Within r²SCAN+rVV10, ScSb(100) (Fm-3m)/WSi₂(001) (I4/mmm) is found to have a W_sep of 1.56 J/m^2, a shortest interatomic distance across the interface of 2.52 angstrom and a contact potential of -0.313 eV.
Within r²SCAN+rVV10, LiZnP(110) (F-43m)/SnO₂(110) (P4₂/mnm), lattice match 2 is found to have a W_sep of 1.30 J/m^2, a shortest interatomic distance across the interface of 1.71 angstrom and an interface dipole of -1.71 eV.
Within r²SCAN+rVV10, ThSe₂(001) (Pnma)/GaAs(111)B (F-43m) is found to have a W_sep of 0.846 J/m^2, a shortest interatomic distance across the interface of 2.33 angstrom and an interface dipole of -0.297 eV.
Within r²SCAN+rVV10, SrNb₂O₆(011) (P2₁/c)/Ba₂Bi₂O₅(100) (P2₁/c) is found to have a W_sep of 0.933 J/m^2, a shortest interatomic distance across the interface of 1.91 angstrom and an interface dipole of -0.344 eV.
Within r²SCAN+rVV10, CdGeAs₂(110) (I-42d)/InSe(0001) (P6₃/mmc) is found to have a W_sep of 0.205 J/m^2, a shortest interatomic distance across the interface of 3.36 angstrom and an interface dipole of 0.0193 eV.
Within r²SCAN+rVV10, the Bi(0001)/SrHfO₃(001) interface (remark: this method failed a lab check: a work of adhesion's change between two substrates) is found to have a W_sep of 0.420 J/m^2, an adhesion work (no more than twice the surface energy of the metal) of 0.416 J/m^2 and a contact angle (CA) of 70.2 °.
NbGa₃(001) (I4/mmm)/TiC(100) (Fm-3m) was studied in r²SCAN+rVV10, where its W_sep equals 2.33 J/m^2, its shortest interatomic distance across the interface equals 2.04 angstrom and its contact potential equals -0.236 eV.
Ru(10-11) (P6₃/mmc)/ZnSiO₃(110) (C2/c), lattice match 3 was studied in r²SCAN+rVV10 (remark: this method failed a lab check: work of separation), where its W_sep equals 1.74 J/m^2.
Within r²SCAN+rVV10, Bi₄Ge₃O₁₂(100) (I-43d)/Cu₂ZnSnS₄(100) (I-4) is found to have a W_sep of 0.979 J/m^2, a shortest interatomic distance across the interface of 1.70 angstrom and an interface dipole of 0.364 eV.
Within r²SCAN+rVV10, Nb(100) (Im-3m)/ScAl₃C₃(10-10) (P6₃/mmc) (remark: this method failed a lab check: work of separation) is found to have a W_sep of 2.64 J/m^2.
Fm-3m Co2FeAl(111) on P63mc CdS(10-10) was studied in r²SCAN+rVV10 (remark: this method failed a lab check: work of separation), where its W_sep equals 2.12 J/m^2.
TbAs(100) (Fm-3m)/TaB₂(10-11) (P6/mmm) was studied in r²SCAN+rVV10, where its W_sep equals 1.41 J/m^2, its shortest interatomic distance across the interface equals 2.19 angstrom and its contact potential equals -0.519 eV.